{"formula": "La₃PtSi₃", "sg": "Imm2, #44", "xc": "r2SCAN", "density [g/cm³]": 6.74, "energy above competing phases [meV/atom]": 37, "cohesive energy [eV/atom]": 5.47, "states at Fermi level [per eV per atom]": 0.58}
{"formula": "HgOSr₃", "sg": "Pm3̄m, #221", "xc": "r2SCAN+rVV10", "density [g/cm³]": 5.90, "energy above competing phases [meV/atom]": 47, "cohesive energy [eV/atom]": 3.30, "states at Fermi level [per eV per atom]": 0.61}
{"formula": "SSb₂Te₂", "sg": "R3̄m, #166", "xc": "r2SCAN+rVV10", "density [g/cm³]": 5.85, "energy above competing phases [meV/atom]": 5, "cohesive energy [eV/atom]": 2.90}
{"formula": "ordered InAs₀.₈₇₅P₀.₁₂₅", "sg": "F4̄3m, #216", "xc": "r2SCAN+rVV10", "density [g/cm³]": 5.51, "energy above competing phases [meV/atom]": 2, "cohesive energy [eV/atom]": 3.24}
{"formula": "Y3AlO6", "sg": "Cmc21", "xc": "r2SCAN+rVV10", "density [g/cm³]": 5.00, "energy above competing phases [meV/atom]": 22, "cohesive energy [eV/atom]": 7.17}
{"formula": "CuHgInTe₃", "sg": "Cm, #8", "xc": "r2SCAN", "density [g/cm³]": 6.60, "energy above competing phases [meV/atom]": 4, "cohesive energy [eV/atom]": 2.57, "states at Fermi level [per eV per atom]": 0.00}
{"formula": "ordered HgTe₀.₂S₀.₈", "sg": "P3m1, #156", "xc": "r2SCAN+rVV10", "density [g/cm³]": 7.66, "energy above competing phases [meV/atom]": 63, "cohesive energy [eV/atom]": 2.02, "states at Fermi level [per eV per atom]": 0.05}
{"formula": "AgCdGaTe₃", "sg": "Cm, #8", "xc": "r2SCAN+rVV10", "density [g/cm³]": 5.88, "energy above competing phases [meV/atom]": 22, "cohesive energy [eV/atom]": 2.86}
{"formula": "CdAl4As4S", "sg": "R3m", "xc": "r2SCAN", "density [g/cm³]": 3.94, "energy above competing phases [meV/atom]": -11, "cohesive energy [eV/atom]": 3.66}
{"formula": "Ir₃Y₅", "sg": "P4/ncc, #130", "xc": "r2SCAN", "density [g/cm³]": 8.97, "energy above competing phases [meV/atom]": -34, "cohesive energy [eV/atom]": 6.08, "states at Fermi level [per eV per atom]": 0.64}
{"formula": "mullite-type Mn₂O₅Pr", "expt.": "density 5.9 g/cm³ (X-ray)", "xc": "r2SCAN+U", "density [g/cm³]": 5.81, "energy above competing phases [meV/atom]": -71}
{"formula": "anti-bixbyite triberyllium diphosphide", "case": "treated as non-magnetic", "expt.": "Be3P2 (cubic, Ia-3): density 2.24 g/cm³ (298 K)", "xc": "r2SCAN", "density [g/cm³]": 2.23, "cohesive energy [eV/atom]": 3.94}
{"formula": "Hg₂In₂Na", "sg": "I4/mmm, #139", "xc": "r2SCAN+rVV10", "density [g/cm³]": 8.27, "energy above competing phases [meV/atom]": 57, "cohesive energy [eV/atom]": 1.70, "states at Fermi level [per eV per atom]": 0.42}
{"formula": "Pr24Mg7Pt", "sg": "P4/mmm", "xc": "r2SCAN", "density [g/cm³]": 6.08, "energy above competing phases [meV/atom]": 85, "states at Fermi level [per eV per atom]": 1.14}
{"formula": "Ho₂Pt₉Ta", "sg": "P4/mmm, #123", "xc": "r2SCAN", "density [g/cm³]": 19.02, "energy above competing phases [meV/atom]": -9, "states at Fermi level [per eV per atom]": 0.28}
{"formula": "IO₅Sm", "sg": "C2/c, #15", "xc": "r2SCAN", "density [g/cm³]": 5.92, "energy above competing phases [meV/atom]": 47}
{"formula": "spinel zinc thiochromite", "expt.": "density 4.04 g/cm³ (kalininite)", "xc": "r2SCAN", "density [g/cm³]": 3.95, "energy above competing phases [meV/atom]": -46, "cohesive energy [eV/atom]": 3.97}
{"formula": "ordered Hf₀.₂₅Ti₀.₇₅O₂", "sg": "P1̄, #2", "xc": "r2SCAN", "density [g/cm³]": 6.09, "energy above competing phases [meV/atom]": 50, "cohesive energy [eV/atom]": 6.99}
{"formula": "HfMoSi", "sg": "Pnma, #62", "xc": "r2SCAN", "density [g/cm³]": 10.18, "energy above competing phases [meV/atom]": -63, "cohesive energy [eV/atom]": 6.29, "states at Fermi level [per eV per atom]": 0.38}
{"formula": "LaPt₂Si₂", "sg": "P4/nmm, #129", "xc": "r2SCAN+rVV10", "density [g/cm³]": 10.72, "energy above competing phases [meV/atom]": -83, "cohesive energy [eV/atom]": 6.41, "states at Fermi level [per eV per atom]": 0.49}
{"formula": "Sb₄V₃", "sg": "C2/m, #12", "xc": "r2SCAN", "density [g/cm³]": 7.13, "energy above competing phases [meV/atom]": -12, "cohesive energy [eV/atom]": 3.70, "states at Fermi level [per eV per atom]": 0.20}
{"formula": "CaNa₂O₁₂V₄", "sg": "P4/nbm, #125", "xc": "r2SCAN+U", "density [g/cm³]": 3.02, "energy above competing phases [meV/atom]": -10}
{"formula": "3R-CuLaO₂", "xc": "r2SCAN+rVV10", "density [g/cm³]": 5.43, "energy above competing phases [meV/atom]": 56, "cohesive energy [eV/atom]": 6.02}
{"formula": "AlBa₂Te₅Y", "sg": "Cmc2₁, #36", "xc": "r2SCAN+rVV10", "density [g/cm³]": 5.35, "energy above competing phases [meV/atom]": 0, "cohesive energy [eV/atom]": 4.39}